Computed values

With r²SCAN, we obtain for Zr at an W site in a-WN (arithmetic mean over sites) (remark: not checked against measurements; a learned potential made the glass; sites were chosen for an easy hop of the host's atom) a binding energy with an adjacent tungsten vacancy, positive when binding is favorable of -0.14 eV, an activation barrier for a jump into an adjacent vacant W site of 0.56 eV and a vacancy-mechanism activation energy referenced to W self-diffusion, ΔEm − Eb with Eb positive for attraction of -0.51 eV.

With harmonic transition-state theory on rev-vdW-DF2, we obtain for surface decomposition of CH₂C* to CHC* + H* on the Si termination of Mo₅Si₃(110) (remark: this method missed its lab check on barriers; the barrier may be too low, as DFT didn't follow the whole path) a log10(kf/s⁻¹) at 200 °C of 3.2, a log10(kf/s⁻¹) at 300 °C of 5.0, a log10(kf/s⁻¹) at 400 °C of 6.2 and a log10 of the reverse rate coefficient in s⁻¹ per surface site at 300 °C, for unit coverages of the reacting species of 5.8.

Calculations on t-phase HfO₂ (space group P42/nmc) (pinned to the (111) surface mesh of the polar phase at 0% biaxial strain, own lowest-energy film orientation) with r²SCAN (remark: not checked against measurements) yield a smallest of the three pseudocubic lattice parameters of 5.055 Å, an intermediate pseudocubic lattice parameter of 5.056 Å and a length of the longest pseudocubic cell edge of 5.206 Å.

Calculations on a suspended (111)-oriented film, 0.69 nm in thickness, of Al in No. 225 (slab of 3 atomic layers, ordered N adlayer (7.3 atoms/nm²) on the top surface) with r²SCAN yield a N height above the topmost atom of the film of 0.28 Å and a shortest N(ads)–Al interatomic distance of 1.77 Å.

Calculations on Y₂Ni₂Ga in No. 71 (r2SCAN-optimized geometry with lattice parameters a < b < c) with PBEsol yield a ρλ along the a axis at constant λ of 10.7 ×10⁻¹⁶ Ω m², a resistivity–mean free path product for transport along b, constant-λ approximation of 24.1 ×10⁻¹⁶ Ω m², a ρ₀λ product along c (constant mean free path approximation) of 13.4 ×10⁻¹⁶ Ω m² and a ρ×λ figure of merit (constant mean free path, from the isotropic average of the conductivity tensor) of 14.3 ×10⁻¹⁶ Ω m².

With RPBE, we obtain for an Ni adatom on Ni(100) (remark: the same calculation in r2SCAN+rVV10 missed its lab check on metal adatoms) an adsorption energy relative to the free atom (negative = bound) of -3.522 eV.

With rev-vdW-DF2, we obtain for Al(C₂H₅)₃Cl on the Al/Co-terminated (110) surface of CoAl a minimum bond length from adsorbed-species aluminum to surface cobalt of 2.44 Å, a nearest-neighbor distance from adsorbate Al to surface Al of 2.82 Å, a minimum bond length from adsorbed-species carbon to surface cobalt of 2.14 Å, a minimum bond length from adsorbed-species hydrogen to surface cobalt of 1.76 Å, a minimum bond length from adsorbed-species carbon to surface aluminum of 2.52 Å and a minimum bond length from adsorbed-species chlorine to surface aluminum of 2.60 Å.

With LAK on r2SCAN geometries, we obtain for an In atom (bonded to 7 O; to 6 O without the defect; 2.57 Å from the defect) at interstitial H (charge -1; as a hydroxyl; nearest metals In at 2.6 Å, Zn at 2.6 Å, Ga at 2.7 Å, In at 2.7 Å and In at 2.7 Å) in InGaZnO₄ (amorphous) (remark: such values missed their lab check, which had only other elements; a learned potential made the glass; metals trap two of the electrons, and in HSE06 such forms are almost never as stable as charge +1) a C_Q(¹¹⁵In) of -286 MHz.